First-principles data

| Formula | Symmetry | System | Theory | Remark | Result |
|---|---|---|---|---|---|
| rhombohedral Sc2SiTe | R-3m | - | PBEsol + spin-orbit coupling | - | temperature coefficient of resistivity at 300 K 0.39 % per K; ρ(77 K) 2.1 uOhm cm; electrical resistivity ρ at 300 K of a 8 nm wire oriented along the most favourable of the three axes 57 uOhm cm; current-weighted MFP at 300 K 20 nm; Drude relaxation time at 300 K 32 fs; Wiedemann–Franz estimate of κ_e at T = 300 K 39 W m-1 K-1 |
| BaTiSe3 | P63/mmc | - | r²SCAN+rVV10 | has imaginary modes | largest imaginary phonon frequency -103 cm⁻¹ |
| monoclinic HfCu2Ba2Se5 | C2/m | conduction electrons | r²SCAN + spin-orbit coupling | The undoped crystal's own electrons and holes change the coefficient by 10 μV/K or more up to 10¹⁸ per cm³ at 300 K, up to 10¹⁹ at 600 K and up to 10²⁰ at 900 K, and the second set's often at heavier doping and lower temperature too. Those values hang on the gap, and on giving electrons and holes the same relaxation time. r2SCAN usually makes a gap too narrow. HSE06 gives these bands a gap of 0.67 eV | Seebeck coefficient at 900 K and a carrier concentration of 1e+18 cm⁻³ -74 uV/K; Seebeck coefficient at 900 K and a carrier concentration of 1e+19 cm⁻³ -107 uV/K; Seebeck coefficient at 900 K and a carrier concentration of 1e+20 cm⁻³ -194 uV/K; Seebeck coefficient at 900 K and a carrier concentration of 1e+21 cm⁻³ -59 uV/K |
| melilite CoSr2Si2O7 | - | at T = 600 K | r²SCAN+U | - | third-order force as a percentage of the second-order force for classical thermal displacements 20; percent of heat-carrying phonon scattering due to four-phonon processes 20; coherence contribution to lattice thermal conductivity in percent 41 |
| tetragonal SrLi4N2 | I4_1/amd | - | r2SCAN | without LO-TO splitting | top zone-centre optical mode 722 cm⁻¹ |
| tetragonal AlGaCu2S4 | I-42m | - | r²SCAN + spin-orbit coupling | - | undoped Seebeck coefficient at 900 K in the density-of-states scattering model -710 uV/K |
| HfZrON2 | I4mm | holes | HSE06 + spin-orbit coupling | - | Seebeck coefficient at 900 K and a carrier concentration of 1e+18 cm⁻³ 775 uV/K; Seebeck coefficient at 900 K and a carrier concentration of 1e+19 cm⁻³ 577 uV/K; Seebeck coefficient at 900 K and a carrier concentration of 1e+20 cm⁻³ 378 uV/K; Seebeck coefficient at 900 K and a carrier concentration of 1e+21 cm⁻³ 182 uV/K |
| monoclinic Rb2PoSe4 | C2/m | at T = 300 K | r²SCAN+rVV10 | - | v_median of heat carriers along the axis of largest κ 1.1 km/s; median phonon lifetime (heat-carrying modes, κ_max direction) 6.2 ps |